Computed values

According to HSE06, Cr3WMo2C6 in P3m1 has a DOS within ~0.4 eV of EF of 0.185 states/eV per atom, a polycrystalline shear modulus in the Voigt-Reuss-Hill approximation of 272.1 GPa, an isotropic Young's modulus in the Voigt–Reuss–Hill (VRH) scheme of 662.8 GPa, a c11 of 683.2 GPa, a c12 of 239.1 GPa and a c13 of 190.5 GPa. According to r2SCAN, C_{i}[0] in B2 YIn in Pm-3m (32-atom cell) has a DOS within ~0.4 eV of EF of 0.505 states/eV per atom. According to r2SCAN, Br_{S} (next to 1 Hf and 2 Zr) in a sheet of HfZrTaS6 (1 in 18) (remark: doubtful: the cells may differ in a second way, such as a distortion that only some of them made, so their differences needn't come from the stated change) has a DOS within ~0.4 eV of EF of 0.356 states/eV per atom. According to r2SCAN, a neutral Hf vacancy in HfCoAl5 in P4/mmm (28-atom cell) has a DOS within ~0.4 eV of EF of 0.311 states/eV per atom.